First-principles data

r²SCAN gives a Si dangling bond (backed by three Si) with added O near the interface of SiO2 on Si0.75Ge0.25(001) strained to Si (0.8 Å into the Si0.75Ge0.25 from interface 2) (remark: one site in one model; the site was built around H, so may be tight; a lower structure may be missing; the passivant also bonds to other atoms; not checked against measurements) a passivation reaction energy (negative if exothermic) exchanging atoms with O2 molecules (Fermi level at mid-gap of Si0.75Ge0.25) of -3.29 eV and a passivation reaction energy (negative if exothermic) from H2O, releasing H2 (Fermi level at mid-gap of Si0.75Ge0.25) of -0.81 eV.

r²SCAN predicts that a near-interface N vacancy with incorporated O in the Si$_2$N$_2$O/Si(001) stack (0.2 Å into the Si from interface 1) (remark: one site in one model; not checked against measurements) has a passivation reaction energy (negative if exothermic) exchanging atoms with O2 molecules (Fermi level at mid-gap of Si) of -5.21 eV and a passivation reaction energy (negative if exothermic) from H2O, releasing H2 (Fermi level at mid-gap of Si) of -2.72 eV.